Calculated properties

When orthorhombic Sb2Se3 (space group Pnma) (+1% biaxial strain in the (100) plane) is calculated with HSE06@PBE, the calculated band gap is 1.42 eV. When unstrained Sb2Se3 (orthorhombic, Pnma) is measured, the band gap is 1.2 eV.

We ran GFN1-xTB (tight binding) on MoW2TaS8 (space group P-6m2) (-0.5% equibiaxial strain in (0001)) and found that its density of states within about 0.4 eV of the Fermi level is 0.242 states/eV per atom, its energy relative to the unstrained cell is 0.550 meV/atom and its mean in-plane stress, positive in tension is -1.097 GPa.